Calculated properties

HfSnS$_2$Se$_2$ (P2/m, monoclinic), +3% equibiaxial strain in (100), other strain components zero
functional: PET-OMat-S+D3(BJ) (machine-learned potential)
minimum optical phonon frequency ω$_{min}$ at the Γ point (imaginary modes negative): 45.54 1/cm

Hf4CoCu (C2/m), +1.5% uniaxial strain along [010]
functional: MACE-MPA-0 (machine-learned potential)
E$_{strain}$: 1.911 meV per atom
σ (uniaxial, tension positive): 2.233 GPa

Hf$_2$WTiO$_8$ (C2/m, monoclinic), +1.6% (010) biaxial strain
functional: PBEsol
remark: doubtful
electronic DOS in a window of about ±0.4 eV centered on the Fermi energy: 0.513 states/eV per atom

NbTe (P6$_3$/mmc, hexagonal)
functional: MACE-MPA-0 (machine-learned potential)
volume: 24.2 Å^3/atom

ZrSe2 (P-3m1), +1% uniaxial strain along [1-100]
functional: GFN1-xTB (tight binding)
remark: doubtful: it relaxed to a cell whose proportions differ from the given one's by over 8%
minimum optical phonon frequency ω$_{min}$ at the Γ point (imaginary modes negative): 123.8 1/cm

ordered Sn$_{0.25}$Ge$_{0.75}$O$_2$ (P2, monoclinic)
functional: PBEsol
volume: 9.9 Å^3/atom

ordered GaSe$_{0.5}$S$_{0.5}$, two-dimensional structure
functional: PBEsol+SOC
remark: doubtful
valence band maximum below the vacuum level: 6.03 eV

BiAlPAs (Pmm2, orthorhombic)
functional: PBE
remark: without LO-TO splitting
ω$_{max}$(Γ): 378 1/cm

cubic CsPbF3 (Pm-3m)
functional: r²SCAN
calculated E$_g$ (direct): 3.182 eV

LuInGaAlO6 (Cm), +2.4% uniaxial strain along [010]
functional: PBE
E$_{strain}$: 3.499 meV per atom
σ (uniaxial, tension positive): 4.049 GPa

ordered In$_{0.5}$Ga$_{0.5}$P$_{0.5}$As$_{0.5}$ (R3m, rhombohedral), +1% (0001) biaxial strain
functional: GLLB-SC
calculated band gap: 0.55 eV

ordered W$_{0.25}$Mo$_{0.75}$S$_2$ (Pmm2, orthorhombic)
functional: PBE+D3(BJ)
unit-cell parameter a: 3.150 Å
unit cell dimension b: 12.09 Å
c: 5.456 Å
mass per unit volume: 5.822 g cm⁻³
mean distance to the closest neighbouring atom: 2.400 Å
shortest W–neighbor distance in the first coordination shell: 2.399 Å